Simulation summary

formula; symmetry; theory; result
NaSr₃Be₃(BO₃)₃F₄; R3m; r2SCAN; "number of electrons in occupied 2p states per B atom 1.1; occupied B 2p band center relative to the valence band maximum -4.31 eV; number of electrons in occupied 2p states per O atom 5.0; occupied O 2p band center relative to the valence band maximum -2.59 eV; number of electrons in occupied 2p states per F atom 5.7; occupied F 2p band center relative to the valence band maximum -3.37 eV"
Bi₂Sn₂Te₅; P3̄m1; r2SCAN+rVV10; "number of electrons in occupied 5s states per Te atom 1.8; occupied Te 5s band center relative to the valence band maximum -11.20 eV; number of electrons in occupied 5p states per Te atom 4.3; occupied Te 5p band center relative to the valence band maximum -2.68 eV"
Dy3Ru4Al12; P63/mmc; r2SCAN; "number of electrons in occupied 5d states per Dy atom 2.3; Dy 5d-band center vs. EF (occupied states) -2.30 eV; number of electrons in occupied 4d states per Ru atom 7.7; Ru 4d-band center vs. EF (occupied states) -2.33 eV; number of electrons in occupied 3p states per Al atom 2.1; Al 3p-band center vs. EF (occupied states) -3.43 eV"
Hf₂Au₈Al; Immm; r2SCAN; "number of electrons in occupied 5d states per Hf atom 3.1; Hf 5d-band center vs. EF (occupied states) -3.49 eV; number of electrons in occupied 5d states per Au atom 9.6; Au 5d-band center vs. EF (occupied states) -5.34 eV; number of electrons in occupied 3p states per Al atom 2.6; Al 3p-band center vs. EF (occupied states) -4.52 eV"
Y₅Nb₂O₁₂; C2/m; r2SCAN; "number of electrons in occupied 4d states per Y atom 1.1; occupied Y 4d band center relative to the valence band maximum -4.38 eV; number of electrons in occupied 4d states per Nb atom 2.7; occupied Nb 4d band center relative to the valence band maximum -5.56 eV; number of electrons in occupied 2p states per O atom 4.9; occupied O 2p band center relative to the valence band maximum -4.13 eV"
Ba₃Hf₂MoO₉; C2/m; r2SCAN+U; "number of electrons in occupied 5p states per Ba atom 5.9; occupied Ba 5p band center relative to the valence band maximum -11.89 eV; number of electrons in occupied 5d states per Hf atom 1.8; occupied Hf 5d band center relative to the valence band maximum -4.17 eV; number of electrons in occupied 4d states per Mo atom 3.7; occupied Mo 4d band center relative to the valence band maximum -3.73 eV"
LaZr₂; Cmcm; r2SCAN; "number of electrons in occupied 5d states per La atom 2.5; La 5d-band center vs. EF (occupied states) -1.22 eV; number of electrons in occupied 4f states per La atom 0.1; La 4f-band center vs. EF (occupied states) -0.70 eV; number of electrons in occupied 4d states per Zr atom 3.0; Zr 4d-band center vs. EF (occupied states) -1.21 eV"
Sc₆InGa; P4/mmm; r2SCAN; "number of electrons in occupied 3d states per Sc atom 1.8; Sc 3d-band center vs. EF (occupied states) -1.09 eV; number of electrons in occupied 5s states per In atom 1.2; In 5s-band center vs. EF (occupied states) -5.93 eV; number of electrons in occupied 5p states per In atom 2.9; In 5p-band center vs. EF (occupied states) -1.93 eV"
Am₂Se₂S; Cmcm; r2SCAN+rVV10; "number of electrons in occupied 6d states per Am atom 1.9; number of electrons in occupied 5f states per Am atom 6.5; Am 5f-band center vs. EF (occupied states) -0.72 eV; number of electrons in occupied 4p states per Se atom 4.4; Se 4p-band center vs. EF (occupied states) -2.35 eV; number of electrons in occupied 3p states per S atom 4.4"
InSn₃Te₄; P4/mmm; r2SCAN+rVV10; "number of electrons in occupied 5s states per In atom 1.5; In 5s-band center vs. EF (occupied states) -4.58 eV; number of electrons in occupied 5p states per In atom 1.5; number of electrons in occupied 5s states per Sn atom 1.9; Sn 5s-band center vs. EF (occupied states) -6.39 eV; number of electrons in occupied 5p states per Sn atom 2.0"
FrP₃O₈; P3̄; r2SCAN; "number of electrons in occupied 3p states per P atom 1.1; occupied P 3p band center relative to the valence band maximum -6.78 eV; number of electrons in occupied 2p states per O atom 5.0; occupied O 2p band center relative to the valence band maximum -3.03 eV"
Cs₃USe₄; P2/c; r2SCAN+rVV10; "number of electrons in occupied 5p states per Cs atom 6.0; occupied Cs 5p band center relative to the valence band maximum -8.17 eV; number of electrons in occupied 6d states per U atom 2.6; number of electrons in occupied 5f states per U atom 2.8; occupied U 5f band center relative to the valence band maximum -0.63 eV; number of electrons in occupied 4p states per Se atom 4.7"
C₁₂H₁₆O₅; P1̄; r2SCAN+rVV10; "number of electrons in occupied 2p states per C atom 2.8; occupied C 2p band center relative to the valence band maximum -4.52 eV; number of electrons in occupied 1s states per H atom 0.6; occupied H 1s band center relative to the valence band maximum -5.21 eV; number of electrons in occupied 2p states per O atom 4.3; occupied O 2p band center relative to the valence band maximum -4.06 eV"
pyrite-type PdSe₂; -; r2SCAN; "number of electrons in occupied 4d states per Pd atom 9.0; Pd 4d-band center vs. EF (occupied states) -3.39 eV; number of electrons in occupied 4p states per Se atom 4.2; Se 4p-band center vs. EF (occupied states) -4.50 eV"
ScHfZnIn; P4mm; r2SCAN; "number of electrons in occupied 5s states per In atom 1.1; In 5s-band center vs. EF (occupied states) -6.27 eV; number of electrons in occupied 5p states per In atom 2.5; In 5p-band center vs. EF (occupied states) -2.98 eV"
CsCu₂Sc₃Te₆; C2/m; r2SCAN+rVV10; "number of electrons in occupied 5p states per Cs atom 6.0; occupied Cs 5p band center relative to the valence band maximum -9.51 eV; number of electrons in occupied 3d states per Cu atom 9.8; occupied Cu 3d band center relative to the valence band maximum -2.78 eV; number of electrons in occupied 3d states per Sc atom 1.7; occupied Sc 3d band center relative to the valence band maximum -2.80 eV"
CuNb₂Te₄; C2/m; r2SCAN; "number of electrons in occupied 3d states per Cu atom 9.8; Cu 3d-band center vs. EF (occupied states) -2.65 eV; number of electrons in occupied 4d states per Nb atom 4.4; Nb 4d-band center vs. EF (occupied states) -2.22 eV; number of electrons in occupied 5s states per Te atom 1.8; Te 5s-band center vs. EF (occupied states) -11.59 eV"
Pb₄CdF₁₀; R3̄m; r2SCAN; "number of electrons in occupied 2p states per F atom 5.6; occupied F 2p band center relative to the valence band maximum -2.59 eV"
BaH₂S₈; P1̄; r2SCAN+rVV10; "number of electrons in occupied 5p states per Ba atom 6.0; occupied Ba 5p band center relative to the valence band maximum -12.67 eV; number of electrons in occupied 1s states per H atom 0.6; occupied H 1s band center relative to the valence band maximum -5.82 eV; number of electrons in occupied 3p states per S atom 4.3; occupied S 3p band center relative to the valence band maximum -3.38 eV"
AuSb2O6; P42/mnm; r2SCAN; "number of electrons in occupied 5d states per Au atom 9.2; Au 5d-band center vs. EF (occupied states) -3.17 eV; number of electrons in occupied 5s states per Sb atom 0.7; Sb 5s-band center vs. EF (occupied states) -9.97 eV; number of electrons in occupied 5p states per Sb atom 1.1; Sb 5p-band center vs. EF (occupied states) -6.59 eV"
PbCdMnCl6; P-31c; r2SCAN+U+rVV10; "number of electrons in occupied 6s states per Pb atom 2.0; occupied Pb 6s band center relative to the valence band maximum -6.22 eV; number of electrons in occupied 6p states per Pb atom 1.2; number of electrons in occupied 4d states per Cd atom 10; occupied Cd 4d band center relative to the valence band maximum -7.23 eV; number of electrons in occupied 3d states per Mn atom 5.2"
RbLuP₂S₆; P1̄; r2SCAN; "number of electrons in occupied 4p states per Rb atom 6.0; occupied Rb 4p band center relative to the valence band maximum -9.63 eV; number of electrons in occupied 5d states per Lu atom 1.7; number of electrons in occupied 4f states per Lu atom 14; occupied Lu 4f band center relative to the valence band maximum -4.15 eV; number of electrons in occupied 3p states per P atom 2.9"
Hf₄AuGaN₂; P6̄m2; r2SCAN; "number of electrons in occupied 5d states per Hf atom 2.7; Hf 5d-band center vs. EF (occupied states) -3.10 eV; number of electrons in occupied 5d states per Au atom 9.5; Au 5d-band center vs. EF (occupied states) -4.90 eV; number of electrons in occupied 4s states per Ga atom 1.1; Ga 4s-band center vs. EF (occupied states) -6.37 eV"
C₉H₂₁Bi; Pc; r2SCAN+rVV10; "number of electrons in occupied 2p states per C atom 3.3; occupied C 2p band center relative to the valence band maximum -4.80 eV; number of electrons in occupied 6s states per Bi atom 1.7; occupied Bi 6s band center relative to the valence band maximum -8.76 eV; number of electrons in occupied 6p states per Bi atom 2.7; occupied Bi 6p band center relative to the valence band maximum -1.06 eV"
Co₂PtSe₆; C2/m; r2SCAN+rVV10; "number of electrons in occupied 3d states per Co atom 7.7; Co 3d-band center vs. EF (occupied states) -1.66 eV; number of electrons in occupied 5d states per Pt atom 8.4; Pt 5d-band center vs. EF (occupied states) -4.09 eV; number of electrons in occupied 4p states per Se atom 4.3; Se 4p-band center vs. EF (occupied states) -3.34 eV"
SrAg₂GaGe; Imm2; r2SCAN; "number of electrons in occupied 4s states per Ge atom 1.5; Ge 4s-band center vs. EF (occupied states) -8.65 eV; number of electrons in occupied 4p states per Ge atom 3.4; Ge 4p-band center vs. EF (occupied states) -2.78 eV"
CsMg4BiSb2; P4/mmm; r2SCAN+rVV10; "number of electrons in occupied 5p states per Cs atom 6.0; occupied Cs 5p band center relative to the valence band maximum -8.89 eV; number of electrons in occupied 6s states per Bi atom 1.8; occupied Bi 6s band center relative to the valence band maximum -10.88 eV; number of electrons in occupied 6p states per Bi atom 5.0; occupied Bi 6p band center relative to the valence band maximum -2.40 eV"
Sc₄Pt₃; R3̄; r2SCAN; "number of electrons in occupied 3d states per Sc atom 1.8; Sc 3d-band center vs. EF (occupied states) -2.55 eV; number of electrons in occupied 5d states per Pt atom 9.0; Pt 5d-band center vs. EF (occupied states) -3.79 eV"
CaNi₃AlB; P6/mmm; r2SCAN; "number of electrons in occupied 3d states per Ni atom 8.9; Ni 3d-band center vs. EF (occupied states) -2.39 eV; number of electrons in occupied 3p states per Al atom 2.6; Al 3p-band center vs. EF (occupied states) -3.26 eV; number of electrons in occupied 2p states per B atom 2.8; B 2p-band center vs. EF (occupied states) -4.37 eV"
C₃H₁₀Br₃NSn; P2₁; r2SCAN+rVV10; "number of electrons in occupied 2p states per N atom 2.7; occupied N 2p band center relative to the valence band maximum -7.30 eV; number of electrons in occupied 1s states per H atom 0.6; occupied H 1s band center relative to the valence band maximum -5.74 eV; number of electrons in occupied 5s states per Sn atom 1.9; occupied Sn 5s band center relative to the valence band maximum -5.08 eV"
Ag₃GeI₂F₆; C2/m; r2SCAN; "number of electrons in occupied 4d states per Ag atom 9.8; Ag 4d-band center vs. EF (occupied states) -2.46 eV; number of electrons in occupied 4s states per Ge atom 0.5; Ge 4s-band center vs. EF (occupied states) -8.59 eV; number of electrons in occupied 4p states per Ge atom 0.7; Ge 4p-band center vs. EF (occupied states) -5.83 eV"
SrScSi; P4/nmm; r2SCAN; "number of electrons in occupied 3d states per Sc atom 1.9; Sc 3d-band center vs. EF (occupied states) -1.56 eV; number of electrons in occupied 3p states per Si atom 3.9; Si 3p-band center vs. EF (occupied states) -2.00 eV"